Computed values

Q: What does r2SCAN+rVV10 on r2SCAN geometries give for an interstitial Tl in porous organosilicate glass (SiCOH) (methyl:Si ratio 2:3) (lowest-energy site per supercell, averaged over supercells) (remark: not checked against measurements; the glass is a bond-switching model)?
A: The (1+/0) CTL above the VBM is 4.40 eV.

Task: estimate the HSEsol result for an Y_Zr-Y_Zr pair in ZrSiO4 (I41/amd, no. 141) (most stable geometry for each charge state) (remark: the pair may not be bound; not checked against measurements).
Answer: (1−/2−) CTL above the VBM 0.71 eV, pressure coefficient of ε(-1/-2) − E_V 2 meV/GPa and pressure coefficient of E_C − ε(-1/-2) 23 meV/GPa

Task: estimate the DFT-HSE06 result for a Sn_In-V_In pair in CuAu-type In0.5Ga0.5As (alloy with ordered site occupancies, energetically preferred defect structure taken separately for each charge) (remark: not checked against measurements).
Answer: (1−/2−) CTL above the VBM 0.45 eV, pressure coefficient of ε(-1/-2) − E_V 5 meV/GPa and pressure coefficient of E_C − ε(-1/-2) 98 meV/GPa

Task: estimate the DFT-HSE06 result for a Na_Ga center in ordered Ga0.875Al0.125As (F-43m, no. 216) (ordered alloy, 24g, As×4 at 2.46 Å on average) (remark: a lower state may be missing; spin-orbit coupling matters here, and is left out; may be too deep).
Answer: (0/1−) CTL above the VBM 0.32 eV and (0/1−) CTL below the CBM 1.17 eV